PBE0-D3(BJ) predicts that the gas-phase reaction GeCl3(NSi2H6) → GeCl3 + NSi2H6 (NSi2H6: disilylamido) has an interatomic distance from germanium to the nitrogen atom of the leaving ligand in the reactant of 1.796 Å, a cumulative Wiberg-Mayer bond order of the leaving ligand to the remaining fragment of 0.88, a relaxed force constant (1/compliance constant) of the scissile bond of 381 N/m, a Σq_Bader over the atoms of the leaving ligand, reactant state of -0.48 e and a bond snapping energy (electronic, unrelaxed fragments) of 383 kJ mol⁻¹.

PBE0-D3(BJ) predicts that the gas-phase reaction GeCl(NMe2)3 → GeCl(NMe2)2 + NMe2 has an interatomic distance from germanium to the nitrogen atom of the leaving ligand in the reactant of 1.818 Å, a cumulative Wiberg-Mayer bond order of the leaving ligand to the remaining fragment of 0.84, a relaxed force constant (1/compliance constant) of the scissile bond of 321 N/m, a Σq_Bader over the atoms of the leaving ligand, reactant state of -0.51 e and a bond snapping energy (electronic, unrelaxed fragments) of 302 kJ mol⁻¹.

PBE0-D3(BJ) predicts that the gas-phase reaction GeH(NMe2)3 → GeH(NMe2)2 + NMe2 has an interatomic distance from germanium to the nitrogen atom of the leaving ligand in the reactant of 1.831 Å, a cumulative Wiberg-Mayer bond order of the leaving ligand to the remaining fragment of 0.84, a relaxed force constant (1/compliance constant) of the scissile bond of 312 N/m, a Σq_Bader over the atoms of the leaving ligand, reactant state of -0.55 e and a bond snapping energy (electronic, unrelaxed fragments) of 312 kJ mol⁻¹.

PBE0-D3(BJ) gives the gas-phase reaction GeCl2(NMe3) → GeCl2 + NMe3 an interatomic distance from germanium to the nitrogen atom of the leaving ligand in the reactant of 2.204 Å, a cumulative Wiberg-Mayer bond order of the leaving ligand to the remaining fragment of 0.48, a relaxed force constant (1/compliance constant) of the scissile bond of 80 N/m, a Σq_Bader over the atoms of the leaving ligand, reactant state of 0.15 e and a bond snapping energy (electronic, unrelaxed fragments) of 130 kJ mol⁻¹.

PBE0-D3(BJ) gives the gas-phase reaction GeH3(NMe2) → GeH3 + NMe2 an interatomic distance from germanium to the nitrogen atom of the leaving ligand in the reactant of 1.836 Å, a cumulative Wiberg-Mayer bond order of the leaving ligand to the remaining fragment of 0.88, a relaxed force constant (1/compliance constant) of the scissile bond of 323 N/m, a Σq_Bader over the atoms of the leaving ligand, reactant state of -0.53 e and a bond snapping energy (electronic, unrelaxed fragments) of 300 kJ mol⁻¹.

PBE0-D3(BJ) gives the gas-phase reaction Ge(NiPr2)4 → Ge(NiPr2)3 + NiPr2 an interatomic distance from germanium to the nitrogen atom of the leaving ligand in the reactant of 1.858 Å, a cumulative Wiberg-Mayer bond order of the leaving ligand to the remaining fragment of 0.82, a relaxed force constant (1/compliance constant) of the scissile bond of 298 N/m, a Σq_Bader over the atoms of the leaving ligand, reactant state of -0.56 e and a bond snapping energy (electronic, unrelaxed fragments) of 322 kJ mol⁻¹.

PBE0-D3(BJ) gives the gas-phase reaction GeMe3(NH2) → GeMe3 + NH2 an interatomic distance from germanium to the nitrogen atom of the leaving ligand in the reactant of 1.850 Å, a cumulative Wiberg-Mayer bond order of the leaving ligand to the remaining fragment of 0.88, a relaxed force constant (1/compliance constant) of the scissile bond of 302 N/m, a Σq_Bader over the atoms of the leaving ligand, reactant state of -0.57 e and a bond snapping energy (electronic, unrelaxed fragments) of 377 kJ mol⁻¹.

PBE0-D3(BJ) predicts that the gas-phase reaction GeMe2(NMe2)2 → GeMe2(NMe2) + NMe2 has an interatomic distance from germanium to the nitrogen atom of the leaving ligand in the reactant of 1.839 Å, a cumulative Wiberg-Mayer bond order of the leaving ligand to the remaining fragment of 0.84, a relaxed force constant (1/compliance constant) of the scissile bond of 311 N/m, a Σq_Bader over the atoms of the leaving ligand, reactant state of -0.56 e and a bond snapping energy (electronic, unrelaxed fragments) of 325 kJ mol⁻¹.